Simulation summary

When Hf3TiC4 [P4/mmm] is calculated with PET-MAD-S 1.6 (machine-learned potential), the lowest optical-branch frequency at the BZ center (negative for an imaginary mode) is 102.0 cm^-1.
We ran DFT-PBE on ReO3-type tungsten trioxide (remark: doubtful) and found that its lowest optical-branch frequency at the BZ center (negative for an imaginary mode) is -304.5 cm^-1.
When LiSrLaHf3O9 [P3m1] is calculated with SevenNet-0 (machine-learned potential), the lowest optical-branch frequency at the BZ center (negative for an imaginary mode) is -163.5 cm^-1.
When MgHgS2 [P-4m2] is calculated with PET-OMat-S (machine-learned potential), the lowest optical-branch frequency at the BZ center (negative for an imaginary mode) is 54.02 cm^-1.
When BaSrZrTiO6 [Pmm2] is calculated with DFT-PBEsol, the lowest optical-branch frequency at the BZ center (negative for an imaginary mode) is 70.88 cm^-1.
When GeSi2 [C2/m] (+1.5% isotropic strain within the (001) plane) is calculated with GFN1-xTB (tight binding), the lowest optical-branch frequency at the BZ center (negative for an imaginary mode) is 89.11 cm^-1.
When AlInO3 [P63/mmc] is calculated with MACE-MPA-0 (machine-learned potential), the lowest optical-branch frequency at the BZ center (negative for an imaginary mode) is 91.36 cm^-1.
When NaLiTa2O6 [R32] is calculated with MACE-MPA-0 (machine-learned potential), the lowest optical-branch frequency at the BZ center (negative for an imaginary mode) is -144.8 cm^-1.
We ran Stillinger-Weber (force field) on wurtzite GaN [P63mc] (+1.2% uniaxial strain along [1-100]) and found that its lowest optical-branch frequency at the BZ center (negative for an imaginary mode) is 171.0 cm^-1.
We ran DFT-PBE on Hf2SnSiO8 [Cmm2] and found that its lowest optical-branch frequency at the BZ center (negative for an imaginary mode) is 83.28 cm^-1, its average electronic part of the relative permittivity is 4.490 and its orientationally averaged refractive index in the long-wavelength limit is 2.119.
We ran SevenNet-l3i5 (machine-learned potential) on Sn2GeSi [R3m] and found that its lowest optical-branch frequency at the BZ center (negative for an imaginary mode) is 59.00 cm^-1.
We ran DFT-PBE on GeSi3 [P-4m2] (-3% isotropic strain within the (001) plane) and found that its lowest optical-branch frequency at the BZ center (negative for an imaginary mode) is 117.0 cm^-1.
We ran DFT-PBE on zirconium titanate [I-4m2] (-1% isotropic strain within the (001) plane) and found that its lowest optical-branch frequency at the BZ center (negative for an imaginary mode) is -140.6 cm^-1.
When 1T-hafnium disulfide (+2% [1-100] uniaxial strain) is calculated with r²SCAN+D3(BJ)-ATM, the lowest optical-branch frequency at the BZ center (negative for an imaginary mode) is 150.1 cm^-1, the average electronic part of the relative permittivity is 7.273 and the orientationally averaged refractive index in the long-wavelength limit is 2.697. Measurements on unstrained HfS2 (CdI2 type, P-3m1) find an electronic permittivity of 5.3 (in the basal plane, 298 K, infrared reflectance). Measurements on unstrained HfS2 (P-3m1) find a refractive index of 2.49.
When lithium indium telluride [R-3m] is calculated with DFT-PBEsol, the lowest optical-branch frequency at the BZ center (negative for an imaginary mode) is 45.86 cm^-1.
We ran PET-OMat-S (machine-learned potential) on fluorite-type tin dioxide (with the lattice vectors of ZrO2) and found that its lowest optical-branch frequency at the BZ center (negative for an imaginary mode) is 300.6 cm^-1.
When AgIn [P-6m2] (+1.5% isotropic strain within the (0001) plane) is calculated with PET-OMat-S (machine-learned potential), the lowest optical-branch frequency at the BZ center (negative for an imaginary mode) is 69.91 cm^-1.
When TiSi2C3 [I-4m2] (-2% biaxial strain in the (001) plane) is calculated with DFT-PBE, the lowest optical-branch frequency at the BZ center (negative for an imaginary mode) is 203.2 cm^-1.
We ran DFT-r2SCAN on LaFeSi [P4/nmm] (-1.5% [001] uniaxial strain) and found that its lowest optical-branch frequency at the BZ center (negative for an imaginary mode) is 96.34 cm^-1.
When wurtzite indium antimonide is calculated with PET-OMat-S (machine-learned potential), the lowest optical-branch frequency at the BZ center (negative for an imaginary mode) is 30.50 cm^-1.
We ran MACE-MPA-0 (machine-learned potential) on Ti3W2Si3 [P6_3/mcm] and found that its lowest optical-branch frequency at the BZ center (negative for an imaginary mode) is 83.39 cm^-1.
When Ga2TeSe [R3m] (-1% isotropic strain within the (0001) plane) is calculated with SevenNet-0+D3(BJ) (machine-learned potential), the lowest optical-branch frequency at the BZ center (negative for an imaginary mode) is 39.51 cm^-1.
We ran DFT-PBEsol on B11 TiCu and found that its lowest optical-branch frequency at the BZ center (negative for an imaginary mode) is 182.7 cm^-1.
When Cd5ZnS6 [P3m1] (+0.5% isotropic strain within the (0001) plane) is calculated with DFT-PBEsol, the lowest optical-branch frequency at the BZ center (negative for an imaginary mode) is 26.85 cm^-1.